Compound  System  Method  Remark  Result
hexafluorobutadiene adsorbed on fluorinated monoclinic HfO2(001), with 7.6 bridging F per nm²  molecular adsorption, coverage 0.95 nm⁻²  r2SCAN+rVV10  one of several forms of this termination; the surface is metastable, as it has a lower form; at best metastable, as a reacted form is lower in r2SCAN+rVV10  deformation energy of the surface 1.72 eV; deformation energy of the adsorbate 4.21 eV; interaction energy of the deformed adsorbate and surface -6.82 eV; nonlocal dispersion term of the adsorption energy -0.58 eV
the aqueous reaction H2O2 + Sn(OH)3(OIn(OH)2(H2O)) → In(OH)2(OOH)(H2O) + Sn(OH)4  undissociated molecules at 1 mol/L in pure water, no explicit solvent  ωB97M-V/SMD//B3LYP-D4  checked against only a few measurements  Gibbs energy of reaction at 25 °C 11.8 kJ/mol; electronic energy of reaction 28.5 kJ/mol
adsorbed CO on a hydroxylated rutile SnO$_{2}$(110) slab with 4.7 terminal OH and 4.7 bridging OH per square nanometre  molecular adsorption, coverage 0.78 nm⁻²  r2SCAN+rVV10  -  net Bader charge on the adsorbate 0.01 e; vacuum level shift on adsorption -0.05 eV
gas-phase reaction Sn(NEtMe)4 → Sn(NHMe)(NEtMe)3 + C2H4  -  PBE0-D3(BJ)  not checked against measurements  reaction enthalpy at 298 K 93.5 kJ/mol; reaction entropy at 298 K and 1 bar 174 J/(mol K)